Crystal  Case  Method  Remark  Molecular adsorption energy, E(surface + molecule) − E(surface) − E(molecule) [eV]
clean copper (111) surface  Si2Cl6 adsorbed, 0.88 nm² periodic slab model  RPBE//r²SCAN+rVV10  not checked against measurements; a lower, reacted state exists  0.62
methylated a-SiO2 representing SiOCH, with surface densities of 2.8 nm⁻² for Si-CH3 and 1.4 nm⁻² for OH  2,2,6,6-tetramethyl-3,5-heptanedione (enol) adsorbed, 1.45 nm² periodic slab model  HSE06-D3(BJ)//r²SCAN+rVV10  not checked against measurements; one patch of a glass that a learned potential made; the slab may have a lower form  -1.16
a-HfO2 with an OH site density of 6.7 sites/nm²  (cyclopentadienyl)tris(dimethylamido)hafnium adsorbed on a full inhibitor layer of acetic acid (bound by AcOH + OH* → C2H3O2* + H2O; 6.7 per nm²), less one molecule per cell,, 1.19 nm² periodic slab model  HSE06-D3(BJ)//r²SCAN+rVV10  not checked against measurements; a better pose may have been missed; one patch of a glass that a learned potential made  -0.82
Mo(CO)5* on a-Ta2O5 (4.7 OH/nm², formed via Mo(CO)6 → Mo(CO)5* + CO)  H2 adsorbed, 1.27 nm² periodic slab model  optB88-vdW//r²SCAN+rVV10  not checked against measurements; one patch of a glass that a learned potential made; the slab has a lower form  -0.16
bare W(110)  tetrakis(tert-butoxo)hafnium adsorbed on a full inhibitor layer of butanal (bound by butanal → C4H7O* + ½ H2; 4.0 per nm²), 1.48 nm² cell  r²SCAN+rVV10  not checked against measurements  -0.79
bare Ru(0001)  methoxo(methyl)bis(methylcyclopentadienyl)hafnium adsorbed on a full inhibitor layer of aniline (bound by aniline → C6H6N* + ½ H2; 1.9 per nm²), less one molecule per cell,, 1.57 nm² cell  rev-vdW-DF2//r²SCAN+rVV10  not checked against measurements  -1.39
clean molybdenum (110) surface  H2 adsorbed on a full inhibitor layer of benzenethiol (bound by PhSH → C6H5* + S* + ½ H2; 2.0 per nm²), 1.54 nm² periodic slab model  optB88-vdW//r²SCAN+rVV10  r2SCAN+rVV10 missed its lab check on layers' densities and losses  -0.09
amorphous Si3N4 with 4.3 NH2 and 4.3 NH per nm²  AlCl3 adsorbed, 1.16 nm² cell  ωB97M-V//r²SCAN+rVV10  not checked against measurements; one patch of a glass that a learned potential made; the slab has a lower form  -2.56
TiN(100) (clean surface)  2,2,6,6-tetramethyl-3,5-heptanedione (enol) adsorbed, 1.78 nm² periodic slab model  rev-vdW-DF2//r²SCAN+rVV10  not checked against measurements  -1.81
amorphous Al2O3 with 7.2 OH per nm²  dicarbonyl(methylcyclopentadienyl)(nitrosyl)molybdenum adsorbed on a full inhibitor layer of (dimethylamino)trimethylsilane (bound by SiMe3(NMe2) + H* → SiC3H9* + C2H7N; 2.7 per nm²), 1.11 nm² cell  ωB97M-V//r²SCAN+rVV10  not checked against measurements; one patch of a glass that a learned potential made; the slab has a lower form  -0.86
clean C54-TiSi2(001) surface  HfCl4 adsorbed on a full inhibitor layer of butylphosphonic acid (bound by BuPO3H2 → PC4H10O3* + H*; 3.8 per nm²), 1.57 nm² periodic slab model  rev-vdW-DF2//r²SCAN+rVV10  not checked against measurements; the slab has a lower form  -1.09
a-TiO2 with an OH site density of 4.1 sites/nm²  MoCl5 adsorbed on a full inhibitor layer of butanethiol (bound by BuSH + OH* → C4H9S* + H2O; 2.7 per nm²), less one molecule per cell,, 1.46 nm² periodic slab model  HSE06-D3(BJ)//r²SCAN+rVV10  not checked against measurements; one patch of a glass that a learned potential made  -1.97